DFT results

Within HSE06@PBE, rhombohedral RbHg<sub>2</sub>BO<sub>3</sub>F<sub>2</sub> in R32 is found to have a calculated band-gap energy of 2.47 eV.
MgNiCr4O8 in F-43m (+3.6% biaxial strain in the (111) plane, other dimensions held) was studied in PET-OMat-S (machine-learned potential), where its energy relative to the unstrained structure equals 31.84 meV/atom and its average of the two in-plane principal stresses (tension taken as positive) equals 11.95 GPa.
LiCaAgAl in F-43m (at 10 GPa) was studied in PBEsol, where its average volume per atom equals 16.5 Å³ per atom.
rhombohedral VCr<sub>2</sub>N<sub>3</sub> in R32 (in the VW<sub>2</sub>N<sub>3</sub> lattice) was studied in AM05, where its net magnetization equals 0.24 μB per atom.
Within PBE+D3(BJ), hexagonal TlGaSeTe in P6<sub>3</sub>mc is found to have a formation enthalpy of -0.20 eV atom⁻¹.
trigonal InGaP<sub>2</sub> in P3m1 (uniaxial strain ∥ [0001]: +1.6%) was studied in LDA, where its unit-cell edge length a equals 3.941 angstrom, its unit-cell parameter c equals 13.31 angstrom, its ρ equals 4.572 g/cm³, its mean distance to the closest neighbouring atom equals 2.413 angstrom, its shortest P–neighbor distance in the first coordination shell equals 2.357 angstrom and its first-shell P bond distance (max.) equals 2.549 angstrom.
Experiment gives unstrained MnZn3 (α) an ordered moment of 2.5 μB (for Mn, neutron diffraction). Within PBE, tetragonal MnZn<sub>3</sub> in P4/mmm ((001) biaxial strain, ε = -0.8%) is found to have a D(E) averaged from about 0.4 eV below to about 0.4 eV above E<sub>F</sub> of 0.424 states/eV per atom and a largest local magnetic moment (spin contribution) of 2.637 μB.
orthorhombic CaPbTi<sub>2</sub>O<sub>5</sub>S in Amm2 was studied in PBE, where its first-shell Ti bond distance (max.) equals 1.953 angstrom.
Within LDA (VWN), trigonal SnSSe in P3m1 ((0001) biaxial strain, ε = +1.6%) is found to have a calculated lowest direct bandgap of 0.645 eV.
monoclinic zirconium titanate in P2<sub>1</sub>/m was studied in LDA, where its average volume per atom equals 10.4 Å³ per atom.
Within PET-MAD-S 1.6 (machine-learned potential), rhombohedral In<sub>5</sub>PNSb<sub>3</sub> in R3m is found to have a polycrystalline shear modulus in the Voigt-Reuss-Hill approximation of 13.24 GPa, a Young's modulus (Voigt–Reuss–Hill average) of 36.59 GPa, a single-crystal elastic constant C11 of 65.61 GPa, a single-crystal elastic constant C12 of 44.78 GPa, a single-crystal elastic constant C13 of 35.50 GPa and a single-crystal elastic constant C33 of 103.7 GPa.
niobium was studied in PBE, where its D(E) averaged from about 0.2 eV below to about 0.2 eV above E<sub>F</sub> equals 1.528 states/eV per atom and its Fermi-surface average of v<sub>F</sub> equals 5.569 10⁵ m/s.